Calculated properties

| formula | symmetry | method | magnetic moment [μB/atom] |
|---|---|---|---|
| CaY₅In₄ | No. 123 | DFT (r2SCAN) | 0.0 |
| Sc₃Pt | No. 62 | DFT (r2SCAN) | 0.0 |
| Li₄PaPu₃S₈ | No. 166 | DFT (r2SCAN) | 1.1 |
| ScZrIn2 | Cmmm | DFT (r2SCAN) | 0.0 |
| Ba₂MnNpS₅ | No. 36 | r²SCAN+rVV10 | 0.0 |
| CeY₂NpO₈ | No. 47 | r²SCAN+U | 0.1 |
| Cs₂AgNpI₆ | No. 164 | r²SCAN+U | 0.4 |
| Cu3SnO4 | Cm | DFT (r2SCAN) | 0.1 |
| C10H8CuN2O6V2 | P-1 | r²SCAN+rVV10 | 0.0 |
| Fe₈Ir | No. 139 | DFT (r2SCAN) | 2.5 |
| BaYb2CoO5 | Pnma | r²SCAN+U | 0.3 |
| PuBe₄H₁₂ | No. 204 | DFT (r2SCAN) | 0.0 |